- Au2Mg [#139]: r2SCAN meta-GGA net spin moment 0.0 μB per atom
- Re2C [#194]: r2SCAN meta-GGA net spin moment 0.0 μB per atom
- TiSrLi2O4 [#121]: r2SCAN meta-GGA net spin moment 0.0 μB per atom
- CsPdCrF6 [I-4m2]: DFT (PBE) net spin moment 0.0 μB per atom
- Zr3O [#204]: DFT (PBE) net spin moment 0.0 μB per atom
- PrOI [#129]: r2SCAN+D4 (remark: 4f moments left out) net spin moment 0.0 μB per atom
- RbRuOF4 [P21/m]: r2SCAN+rVV10 net spin moment 0.0 μB per atom
- Bi12Fe4K [#204]: r2SCAN meta-GGA net spin moment 0.6 μB per atom
- Ta4TiO5 [#12]: DFT (PBE) net spin moment 0.0 μB per atom
- LiAs2O3Cl [#8]: r2SCAN+rVV10 net spin moment 0.0 μB per atom
- RuFeLiO4 [#74]: r2SCAN+U net spin moment 0.4 μB per atom
- SnPdRhGd [#216]: DFT (PBE) net spin moment 0.0 μB per atom